When thorium bismuth nitride (ThBi3N) in P21/m is calculated with r2SCAN+rVV10, the crystal density is 10.09 g/cm^3, the ΔE vs. competing phases is 97 meV/atom, the E_coh per atom is 4.54 eV/atom and the density of states at the Fermi level is 0.16 per eV per atom. We ran DFT (r2SCAN) on calcium magnesium germanide (CaMgGe3) in Pm-3n and found that its crystal density is 4.24 g/cm^3, its E_coh per atom is 3.27 eV/atom and its density of states at the Fermi level is 0.366 per eV per atom. We ran r2SCAN+rVV10 on Sc5Te4Se4 in R3m and found that its crystal density is 5.01 g/cm^3, its ΔE vs. competing phases is 73 meV/atom, its E_coh per atom is 4.81 eV/atom and its density of states at the Fermi level is 0.23 per eV per atom. We ran r2SCAN+rVV10 on sodium dysprosium sulfide (NaDyS2) in R-3m and found that its crystal density is 4.67 g/cm^3 and its ΔE vs. competing phases is -142 meV/atom. We ran r2SCAN+rVV10 on magnesium gallium aluminum telluride (MgGaAlTe4) in I-4 and found that its crystal density is 4.66 g/cm^3, its ΔE vs. competing phases is 2 meV/atom and its E_coh per atom is 3.29 eV/atom. When lithium zirconium nitride (Li4Zr9N12) in C2/m is calculated with DFT (r2SCAN), the crystal density is 5.74 g/cm^3, the ΔE vs. competing phases is 59 meV/atom, the E_coh per atom is 6.26 eV/atom and the density of states at the Fermi level is 0.18 per eV per atom. We ran r2SCAN+rVV10 on indium protactinium oxide (InPa3O8) in R-3m and found that its crystal density is 8.74 g/cm^3, its ΔE vs. competing phases is 115 meV/atom and its E_coh per atom is 7.25 eV/atom. When vanadium tungsten molybdenum oxide (V4WMo3O22) in Cc is calculated with r2SCAN+U, the crystal density is 4.34 g/cm^3 and the ΔE vs. competing phases is 22 meV/atom. We ran DFT (r2SCAN) on the Mg-Ag-In compound MgAgIn in F-43m and found that its crystal density is 5.99 g/cm^3, its ΔE vs. competing phases is 42 meV/atom, its E_coh per atom is 2.44 eV/atom and its density of states at the Fermi level is 0.39 per eV per atom. When titanium carbide (Ti7C6) in P-1 is calculated with DFT (r2SCAN), the crystal density is 4.74 g/cm^3, the ΔE vs. competing phases is 1 meV/atom, the E_coh per atom is 7.02 eV/atom and the density of states at the Fermi level is 0.24 per eV per atom. When LiZn2GaO4 in Pmn21 is calculated with DFT (r2SCAN), the crystal density is 5.00 g/cm^3, the ΔE vs. competing phases is 1 meV/atom and the E_coh per atom is 4.27 eV/atom. When Au9Pt2PdTa8Ti12C16 in P-3m1 is calculated with DFT (r2SCAN), the crystal density is 12.02 g/cm^3, the E_coh per atom is 6.73 eV/atom and the density of states at the Fermi level is 0.40 per eV per atom. When tungsten rhenium silicide (W5ReSi12) in Cmme is calculated with DFT (r2SCAN), the crystal density is 9.97 g/cm^3, the ΔE vs. competing phases is 23 meV/atom, the E_coh per atom is 6.05 eV/atom and the density of states at the Fermi level is 0.19 per eV per atom. When barium tungsten aluminum boride (BaW24Al6B24) in P-42m is calculated with DFT (r2SCAN), the crystal density is 12.85 g/cm^3, the ΔE vs. competing phases is 22 meV/atom, the E_coh per atom is 6.95 eV/atom and the density of states at the Fermi level is 0.27 per eV per atom. We ran r2SCAN+rVV10 on aluminum iridium chloride (AlIrCl6) in Fdd2 and found that its crystal density is 4.10 g/cm^3, its ΔE vs. competing phases is -8 meV/atom and its E_coh per atom is 3.70 eV/atom. We ran DFT (r2SCAN) on BiZr8Te15 in Pm and found that its crystal density is 6.13 g/cm^3, its ΔE vs. competing phases is 28 meV/atom, its E_coh per atom is 4.41 eV/atom and its density of states at the Fermi level is 0.17 per eV per atom. We ran r2SCAN+U on nickel oxide (Ni2O3) in R-3 and found that its crystal density is 6.04 g/cm^3 and its ΔE vs. competing phases is 41 meV/atom. Measurements on Ni2O3 (phase not stated) find a density of 4.83 g/cm³. We ran r2SCAN+rVV10 on scandium ruthenium antimonide (ScRu2Sb) in Fm-3m and found that its crystal density is 9.66 g/cm^3, its ΔE vs. competing phases is -104 meV/atom and its E_coh per atom is 5.75 eV/atom. When GdIn17Ga18As36 in P-4m2 is calculated with r2SCAN+rVV10, the crystal density is 5.51 g/cm^3, the ΔE vs. competing phases is 52 meV/atom and the E_coh per atom is 3.36 eV/atom. We ran DFT (r2SCAN) on CsZr18Se20 in Pmm2 and found that its crystal density is 6.49 g/cm^3, its ΔE vs. competing phases is 34 meV/atom, its E_coh per atom is 5.48 eV/atom and its density of states at the Fermi level is 0.25 per eV per atom. When WSeS in Pnma is calculated with DFT (r2SCAN), the crystal density is 7.92 g/cm^3, the ΔE vs. competing phases is 0 meV/atom and the E_coh per atom is 5.24 eV/atom. We ran vdW-DF-cx on TaSiSb in P4/nmm and found that its crystal density is 10.16 g/cm^3 and its density of states at the Fermi level is 0.23 per eV per atom. When W7TaMnCa7O32 in P1 is calculated with r2SCAN+U+rVV10, the crystal density is 6.42 g/cm^3 and the ΔE vs. competing phases is 42 meV/atom. When the Ti-Hg compound TiHg2 in P63/mmc is calculated with DFT (r2SCAN), the crystal density is 12.10 g/cm^3, the ΔE vs. competing phases is 128 meV/atom, the E_coh per atom is 1.82 eV/atom and the density of states at the Fermi level is 0.68 per eV per atom.